{"formula": "Ag4Al3", "sg": "I4mm", "case": "+2.4% biaxial strain in the (001) plane", "xc": "DFT (r2SCAN)", "lattice constant a [Å]": 2.925, "lattice constant c [Å]": 27.47, "density [g/cm³]": 7.239, "mean distance to the nearest neighbour [Å]": 2.821, "shortest distance from Ag to its first shell of neighbours [Å]": 2.774, "longest distance from Ag to its first shell of neighbours [Å]": 2.930}